| Formula | Case | Functional | (3-/2-) charge transition level above the VBM [eV] | (4-/3-) charge transition level above the VBM [eV] |
|---|---|---|---|---|
| GaSb | missing Ga atom paired with a Zn-for-Ga substitution | r²SCAN | 0.33 | 0.59 |